InGa3AlP5 (R3m) by r2SCAN (remark: without LO-TO splitting) -> top zone-centre optical mode 453 cm-1
Ag2SiTe3 (P21/c) by PBEsol -> lowest zone-centre optic mode frequency (negative when imaginary) 28.35 cm-1
Ru3MoTi4 (#123) by HSE12s -> theoretical band gap Eg 0.00 eV
Hf2SnSSe5 (P3m1) by rVV10 -> volume 25.8 Å3/atom
ordered Sn0.25Si0.75 (#8) by r2SCAN -> highest phonon frequency at q = 0 for the cell used in the calculation 473.1 cm-1
SnZnKRb (#11) by HSE06 -> lowest zone-centre optic mode frequency (negative when imaginary) 43.34 cm-1
MgTe (#166), +2% strain along the [11-20] axis, no transverse cell relaxation by HSE06+BSE -> index of refraction at 589 nm (excitons included) 2.633
TiSi2-type Al2Ru, +1.5% [010] uniaxial strain by HISS -> volume 13.6 Å3/atom
Cd5CaP4 (#164) by PET-OMat-S (machine-learned potential) -> volume 22.4 Å3/atom
Ti2N2Se (#164), in the unit cell of Hf2N2Se by TASK -> theoretical band gap Eg 0.00 eV
Hf2TiV3In2C2 (Fmmm) by r2SCAN -> avg. distance from V to its 2 NNs 2.021 Å
Sn3Cd5Se8 (#166), -1.5% equibiaxial strain in (0001) by PET-OMat-S (machine-learned potential) (remark: without LO-TO splitting) -> top zone-centre optical mode 142 cm-1
ordered Cd0.4Hg0.6Te (#119) by SevenNet-l3i5 (machine-learned potential) -> polycrystalline shear modulus in the Voigt-Reuss-Hill approximation 11.98 GPa, Hill Young's modulus EH 32.17 GPa, second-order elastic constant C11 53.80 GPa, second-order elastic constant C12 18.80 GPa, second-order elastic constant C13 29.48 GPa, second-order elastic constant C33 42.78 GPa
SrGe2Cl6 (#12) by SCAN+rVV10 -> heat of formation -1.52 eV per atom
YNaO2 (#194) by r2SCAN -> lattice constant a 3.391 Å, lattice parameter c 11.26 Å, mass density 4.263 g cm⁻³, average nearest-neighbour interatomic distance 2.351 Å, minimum distance from O to its nearest neighbors 2.283 Å, longest O–neighbour distance in the first coordination sphere 2.553 Å
In3AsO4 (#173) by PBEsol -> volume 18.9 Å3/atom
Ge2Si3C3 (#156) by PET-OMAD-S (machine-learned potential) -> lowest zone-centre optic mode frequency (negative when imaginary) 98.45 cm-1
GdTmIn (P63/mmc) by PBEsol -> volume 27.4 Å3/atom
SnLiF3 (#160) by MS1 -> volume 13.7 Å3/atom
K5PS (#123) by HSE06 -> theoretical band gap Eg 1.25 eV
CuAsTe (#31) by SG4 -> density of states within about 0.2 eV of the Fermi energy 0.402 states/eV per atom
RuNb5 (#123), +1.6% [100] uniaxial strain by rVV10 -> density of states within about 0.2 eV of the Fermi energy 0.836 states/eV per atom, E_strained − E_unstrained 2.261 meV/atom, axial stress under uniaxial loading (tensile positive) 2.542 GPa
ordered K0.5Li0.5CuBr2 (#23) by r2SCAN -> electron effective mass 0.56 m_e
TaNi4Cu (F-43m) by PBEsol -> lowest zone-centre optic mode frequency (negative when imaginary) 77.05 cm-1, total EPC strength λ 0.283, mean free path of electrons at 300 K 4.728 nm